Computed values

| Compound | Space group | Case | Method | Separation of the aluminum–arsenic neighbours most extended by the load when sheared to 38.5% strain [Å] |
|---|---|---|---|---|
| cubic aluminum arsenide (AlAs) | F-43m | pure shear stress on the (001) plane in the [100] direction | DFT (r2SCAN) | 2.517 |